## a-In-Ga-O (cation ratio In:Ga = 2:1), O atom (neighbours Ga at 1.90 Å (which has 4 O), In at 2.09 Å (5 O), Ga at 2.15 Å (4 O), In at 2.48 Å (6 O); 2.28 Å from the defect) at an O vacancy (charge +1; the missing O was bonded to 2 In and 2 Ga; nearest metals Ga at 1.8 Å, Ga at 1.9 Å, In at 2.6 Å, In at 2.9 Å and Ga at 3.4 Å)
DFT-r2SCAN results
remark: not checked against measurements; a learned potential made the glass; this form is never the stable one in HSE06
A_iso(¹⁷O): -51.3 MHz
oxygen-17 principal hyperfine parameter A of smallest magnitude: -39.9 MHz
intermediate-magnitude principal component of the oxygen-17 hyperfine interaction: -40.0 MHz
oxygen-17 principal hyperfine parameter A of largest magnitude: -74.1 MHz

## a-Ga-Zn-O (cation ratio Ga:Zn = 1:1), O atom (neighbours Ga at 1.86 Å (which has 4 O), Ga at 1.86 Å (3 O), Zn at 2.00 Å (4 O); 2.9 Å from the defect) at an O vacancy (charge +1; the missing O was bonded to 2 Ga and 1 Zn; nearest metals Ga at 1.7 Å, Ga at 1.9 Å, Zn at 2.6 Å, Zn at 2.8 Å and Ga at 3.3 Å)
LAK on r2SCAN geometries results
remark: not checked against measurements; a learned potential made the glass; it may ionize in a larger cell; this form is never the stable one in HSE06
A_iso(¹⁷O): -80.0 MHz
oxygen-17 principal hyperfine parameter A of smallest magnitude: -66.0 MHz
intermediate-magnitude principal component of the oxygen-17 hyperfine interaction: -67.0 MHz
oxygen-17 principal hyperfine parameter A of largest magnitude: -107 MHz

## a-In-Ga-O (cation ratio In:Ga = 1:2), O atom (neighbours Ga at 1.86 Å (which has 4 O), In at 2.07 Å (4 O), In at 2.08 Å (5 O); 1.92 Å from the defect) at an O vacancy (charge +1; the missing O was bonded to 4 In; nearest metals In at 2.2 Å, In at 2.3 Å, In at 2.3 Å, Ga at 3.3 Å and Ga at 3.6 Å)
HSE06 on r2SCAN geometries results
remark: not checked against measurements; a learned potential made the glass; it may ionize in a larger cell; this form is never the stable one in HSE06
A_iso(¹⁷O): -115 MHz
oxygen-17 principal hyperfine parameter A of smallest magnitude: -107 MHz
intermediate-magnitude principal component of the oxygen-17 hyperfine interaction: -108 MHz
oxygen-17 principal hyperfine parameter A of largest magnitude: -132 MHz

## amorphous mixed oxide of indium, gallium and zinc in the atomic proportions 3:2:1, O atom (neighbours Zn at 2.03 Å (which has 5 O), In at 2.13 Å (5 O), In at 2.17 Å (5 O), In at 2.19 Å (4 O); 2.76 Å from the defect) at an O vacancy (charge +1; the missing O was bonded to 3 In and 1 Ga; nearest metals In at 1.9 Å, In at 2.3 Å, In at 2.5 Å, Ga at 2.8 Å and In at 3.8 Å)
HSE06 on r2SCAN geometries results
remark: not checked against measurements; a learned potential made the glass; it may ionize in a larger cell; this form is never the stable one in HSE06
A_iso(¹⁷O): -119 MHz
oxygen-17 principal hyperfine parameter A of smallest magnitude: -104 MHz
intermediate-magnitude principal component of the oxygen-17 hyperfine interaction: -105 MHz
oxygen-17 principal hyperfine parameter A of largest magnitude: -147 MHz

## a-InGaZnO4 obtained at a quenching rate of 270 K ps⁻¹, O atom (neighbours Zn at 1.95 Å (which has 4 O), In at 2.10 Å (5 O), In at 2.20 Å (6 O); H at 2.30 Å; 2.3 Å from the defect) at interstitial H (charge 0; as H on metal; nearest metals Zn at 1.8 Å, Zn at 2.0 Å, In at 2.3 Å, Ga at 2.7 Å and Ga at 3.1 Å)
LAK on r2SCAN geometries results
remark: a learned potential made the glass; this form is never the stable one in HSE06
A_iso(¹⁷O): -49.0 MHz
oxygen-17 principal hyperfine parameter A of smallest magnitude: -14.0 MHz
intermediate-magnitude principal component of the oxygen-17 hyperfine interaction: -14.0 MHz
oxygen-17 principal hyperfine parameter A of largest magnitude: -118 MHz

## amorphous mixed oxide of indium, gallium and zinc in the atomic proportions 5:1:6, O atom (neighbours In at 2.07 Å (which has 3 O), Zn at 2.08 Å (4 O), Zn at 2.12 Å (4 O), In at 2.22 Å (6 O); 3.11 Å from the defect) at an O vacancy (charge +1; the missing O was bonded to 1 In and 3 Zn; nearest metals In at 1.6 Å, Zn at 2.0 Å, Zn at 2.2 Å, Zn at 2.6 Å and Zn at 3.0 Å)
DFT-r2SCAN results
remark: not checked against measurements; a learned potential made the glass; this form is never the stable one in HSE06
A_iso(¹⁷O): -46.4 MHz
oxygen-17 principal hyperfine parameter A of smallest magnitude: -30.0 MHz
intermediate-magnitude principal component of the oxygen-17 hyperfine interaction: -30.3 MHz
oxygen-17 principal hyperfine parameter A of largest magnitude: -78.9 MHz

## amorphous In-Ga-Zn oxide (In:Ga:Zn = 1:1:2), O atom (neighbours Zn at 1.99 Å (which has 4 O), Zn at 2.06 Å (4 O), In at 2.10 Å (5 O), In at 2.12 Å (4 O); 2.98 Å from the defect) at an O vacancy holding one H (charge 0; as H on metal; the missing O was bonded to 1 In and 3 Zn; nearest metals Zn at 1.7 Å, In at 1.9 Å, Zn at 2.1 Å, Zn at 2.6 Å and Zn at 3.5 Å)
LAK on r2SCAN geometries results
remark: not checked against measurements; a learned potential made the glass; it may ionize in a larger cell; this form is never the stable one in HSE06
A_iso(¹⁷O): -51.9 MHz
oxygen-17 principal hyperfine parameter A of smallest magnitude: -43.4 MHz
intermediate-magnitude principal component of the oxygen-17 hyperfine interaction: -43.8 MHz
oxygen-17 principal hyperfine parameter A of largest magnitude: -68.4 MHz

## a-In-Ga-O (cation ratio In:Ga = 1:1), O atom (neighbours Ga at 1.79 Å (which has 3 O), In at 2.08 Å (6 O), In at 2.15 Å (5 O); 2.95 Å from the defect) at an O vacancy (charge +1; the missing O was bonded to 1 In and 2 Ga; nearest metals In at 1.5 Å, Ga at 1.8 Å, Ga at 3.5 Å, Ga at 3.5 Å and In at 3.5 Å)
HSE06 on r2SCAN geometries results
remark: not checked against measurements; a learned potential made the glass; this form is never the stable one in HSE06
A_iso(¹⁷O): -19.3 MHz
oxygen-17 principal hyperfine parameter A of smallest magnitude: -7.8 MHz
intermediate-magnitude principal component of the oxygen-17 hyperfine interaction: -8.2 MHz
oxygen-17 principal hyperfine parameter A of largest magnitude: -41.9 MHz